Calculated properties

amorphous carbon-doped silicon oxide (SiCOH) with a methyl/Si molar ratio of one third (represented by Si$_{30}$C$_{10}$O$_{55}$H$_{30}$), reaction Si-O + H2 → Si-H + H-O of one molecule with one Si-O bond, for one 1.63 Å Si–O bond chosen for its low-energy transition state, attacked Si coordinated by 4 O, leaving O by 2 Si, Si–O–Si angle 126°
functional: r2SCAN+rVV10
remark: not checked against measurements; the glass is a bond-switching model
pre-reaction complex (PRC) formation energy from the free gas molecule and the empty glass host: -0.10 eV

amorphous Si3N4, reaction Si-N + NH3 → Si-NH2 + H-N of one molecule with one Si-N bond, at one 1.74 Å bond picked as typical, with the attacked Si bonded to 4 N, and the leaving N to 3 Si at angles of 109° and 130° to the bond
functional: rev-vdW-DF2 on r2SCAN+rVV10 geometries
remark: not checked against measurements; a learned potential made the glass; other bonds change too
pre-reaction complex (PRC) formation energy from the free gas molecule and the empty glass host: 1.38 eV

organosilicate glass (SiCOH) with one methyl group to each Si (modelled as Si22C22O33H66), reaction Si-O + H2 → Si-H + H-O of one molecule with one Si-O bond, at one 1.64 Å bond picked for a low transition state, with the attacked Si bonded to 2 O and 2 C, and the leaving O to 2 Si at an angle of 137° to the bond
functional: r2SCAN+rVV10
remark: not checked against measurements; the glass is a bond-switching model
pre-reaction complex (PRC) formation energy from the free gas molecule and the empty glass host: 0.00 eV

phosphosilicate glass with one P to eight Si (modelled as Si32P4O74), reaction Si-O + HBr → Si-Br + H-O of one molecule with one Si-O bond, at one 1.63 Å bond picked for a low product, with the attacked Si bonded to 4 O, and the leaving O to 2 Si at an angle of 137° to the bond
functional: PBE0-D3(BJ) on r2SCAN+rVV10 geometries
remark: not checked against measurements; the glass is a bond-switching model
pre-reaction complex (PRC) formation energy from the free gas molecule and the empty glass host: -0.47 eV

amorphous SiOCN with 11% H (modelled as Si40O40N18C10H14), reaction Si-N + H2 → Si-H + H-N of one molecule with one Si-N bond, at one 1.75 Å bond picked for a low product, with the attacked Si bonded to 2 O and 2 N, and the leaving N to 3 Si at angles of 125° and 126° to the bond
functional: r2SCAN on r2SCAN+rVV10 geometries
remark: not checked against measurements; the glass is a bond-switching model
pre-reaction complex (PRC) formation energy from the free gas molecule and the empty glass host: -0.05 eV

porous organosilicate glass (SiCOH) with two methyl groups to three Si (modelled as Si27C18O45H54), reaction Si-CH3 + NH3 → Si-NH2 + CH4 of one molecule with one Si-CH3 bond, at one 1.84 Å bond picked for a low transition state, with the attacked Si bonded to 3 O and 1 C, and the leaving C to 3 H and 1 Si at angles of 109°, 112° and 112° to the bond
functional: r2SCAN+rVV10
remark: not checked against measurements; the glass is a bond-switching model
pre-reaction complex (PRC) formation energy from the free gas molecule and the empty glass host: -0.29 eV

amorphous silicon oxycarbide with 9% C and no H (modelled as Si42C10O64), reaction Si-O + NH3 → Si-NH2 + H-O of one molecule with one Si-O bond, at one 1.67 Å bond picked for a low transition state, with the attacked Si bonded to 4 O, and the leaving O to 2 Si at an angle of 158° to the bond
functional: rev-vdW-DF2 on r2SCAN+rVV10 geometries
remark: not checked against measurements; the glass is a bond-switching model; other bonds change too
pre-reaction complex (PRC) formation energy from the free gas molecule and the empty glass host: -1.12 eV

As$_{2}$Se$_{3}$ glass, reaction As-As + H2O → As-OH + H-As of one molecule with one As-As bond, at one 2.52 Å bond picked for a low transition state, with the attacked As bonded to 2 Se and 1 As, and the leaving As to 2 Se and 1 As at angles of 86° and 96° to the bond
functional: rev-vdW-DF2 on r2SCAN+rVV10 geometries
remark: not checked against measurements; a learned potential made the glass; includes a lasting rearrangement of the glass
pre-reaction complex (PRC) formation energy from the free gas molecule and the empty glass host: 0.36 eV

SiBCN (amorphous, 8 at% H, model formula Si$_{28}$B$_{24}$N$_{54}$C$_{8}$H$_{10}$), reaction Si-N + H2 → Si-H + H-N of one molecule with one Si-N bond, at one 1.9 Å bond picked for a low product, with the attacked Si bonded to 3 N and 1 C, and the leaving N to 1 B and 2 Si at angles of 103° and 154° to the bond
functional: r2SCAN on r2SCAN+rVV10 geometries
remark: not checked against measurements; the glass is a bond-switching model; other bonds change too; this glass's gap and easiest reactions may be those of defects
pre-reaction complex (PRC) formation energy from the free gas molecule and the empty glass host: 1.66 eV

amorphous SiN:H containing 20 at.% hydrogen (modeled as Si$_{44}$N$_{62}$H$_{26}$), reaction Si-H + H2S → Si-SH + H2 of one molecule with one Si-H bond, one representative 1.47 Å bond, attacked Si coordinated by 1 H and 3 N, leaving H by 1 Si
functional: r2SCAN on r2SCAN+rVV10 geometries
remark: not checked against measurements; the glass is a bond-switching model
pre-reaction complex (PRC) formation energy from the free gas molecule and the empty glass host: 0.72 eV

amorphous HfSiO4, reaction Hf-O + NH3 → Hf-NH2 + H-O of one molecule with one Hf-O bond, at one 1.93 Å bond picked for a low transition state, with the attacked Hf bonded to 6 O, and the leaving O to 2 Hf at an angle of 144° to the bond
functional: rev-vdW-DF2 on r2SCAN+rVV10 geometries
remark: not checked against measurements; a learned potential made the glass; other bonds change too; the search is unsure in glasses with a metal
pre-reaction complex (PRC) formation energy from the free gas molecule and the empty glass host: -0.60 eV

densified a-SiO$_{2}$, reaction Si-O + H2O → Si-OH + H-O of one molecule with one Si-O bond, for one 1.65 Å Si–O bond chosen for its low-energy transition state, attacked Si coordinated by 4 O, leaving O by 2 Si, Si–O–Si angle 123°
functional: PBE0-D3(BJ) on r2SCAN+rVV10 geometries
remark: not checked against measurements; the glass is a bond-switching model
pre-reaction complex (PRC) formation energy from the free gas molecule and the empty glass host: -0.44 eV

ZrSiO$_{4}$ glass, reaction Si-O + H2O → Si-OH + H-O of one molecule with one Si-O bond, for cleavage of one typical Si–O bond of length 1.67 Å, Si center bound to 4 O, departing O bound to 1 Si and 2 Zr, angles at O of 126° and 129° to the bond
functional: PBE0-D3(BJ) on r2SCAN+rVV10 geometries
remark: not checked against measurements; a learned potential made the glass; other bonds change too; the search is unsure in glasses with a metal
pre-reaction complex (PRC) formation energy from the free gas molecule and the empty glass host: -1.12 eV

GeO$_{2}$ glass, reaction Ge-O + H2 → Ge-H + H-O of one molecule with one Ge-O bond, single reaction site chosen for low E$_{TS}$ and low E$_{product}$, 1.77 Å bond, first shell of attacked Ge: 4 O, of leaving O: 2 Ge, θ(Ge–O–Ge) = 114°
functional: r2SCAN on r2SCAN+rVV10 geometries
remark: not checked against measurements; a learned potential made the glass
pre-reaction complex (PRC) formation energy from the free gas molecule and the empty glass host: 0.28 eV

MgAl$_{2}$O$_{4}$ glass, reaction Al-O + H2O → Al-OH + H-O of one molecule with one Al-O bond, one reaction site chosen for a low transition state: 1.84 Å bond, attacked Al 5-fold coordinated by O, leaving O linked to 2 Al and 1 Mg, making angles of 94° and 141° with the bond
functional: rev-vdW-DF2 on r2SCAN+rVV10 geometries
remark: not checked against measurements; a learned potential made the glass; other bonds change too; the search is unsure in glasses with a metal
pre-reaction complex (PRC) formation energy from the free gas molecule and the empty glass host: -0.61 eV

hydrogenated a-SiCN containing 39 atom % H (Si$_{36}$N$_{22}$C$_{28}$H$_{54}$ supercell), reaction Si-H + H2O → Si-OH + H2 of one molecule with one Si-H bond, at one 1.48 Å bond picked for a low product, with the attacked Si bonded to 2 H, 1 N and 1 C, and the leaving H to 1 Si
functional: r2SCAN on r2SCAN+rVV10 geometries
remark: not checked against measurements; the glass is a bond-switching model
pre-reaction complex (PRC) formation energy from the free gas molecule and the empty glass host: -0.25 eV